Simulation summary

the Si vacancy on Ni/Si-terminated MnP-type NiSi(010), ideal cut
functional: PBEsol
remark: not checked against measurements; its lowest form is 2 × Si vacancy plus Si on Ni's site plus Ni adatom; a lower form of the defect may exist; this ideal face wouldn't be stable in equilibrium
300 °C effective formation energy referred to the bulk crystal at stoichiometry: 0.88 eV

Ni monovacancy on the Al termination of CsCl-type NiAl(100), ideal cut, lowest-energy termination
functional: RPBE
remark: not checked against measurements; this ideal face wouldn't be stable in equilibrium
300 °C effective formation energy referred to the bulk crystal at stoichiometry: 0.33 eV